{"compound": "Sn2W2S7Se", "space_group": "P3m1", "method": "PBE+D3(BJ)", "E_form [eV per atom]": -0.45}